lead titanium sulfide PbTiS3 (space group Pnma, No. 62) / r²SCAN (remark: without LO-TO splitting) / highest-frequency Γ mode without LO–TO splitting: 369 1/cm
Cs3AuI2 (space group P-3m1) / r²SCAN / ρ: 4.25 g cm⁻³ / energy relative to competing phases: 27 meV per atom / atomization energy per atom: 2.61 eV per atom